Calculated properties

Calculations on interstitial boron (B_i) in cubic BN (charge 0, spin 1/2, about C2v symmetry, nucleus: B with 4 N at 1.52 to 1.57 Å, 3.55 Å from the atom with the most spin, mean of 4 alike) with HSE06 (remark: in a test radical the isotropic part was over 25% off the all-electron value) yield an isotropic ¹¹B hyperfine coupling constant of 4.44 MHz and a ¹¹B anisotropic hyperfine constant b (A∥ = a + 2b) of 0.80 MHz.